{"formula": "Pb₂TiSnO₆", "sg": "P4/mmm", "xc": "PBEsol", "computed band gap Eg [eV]": 2.06}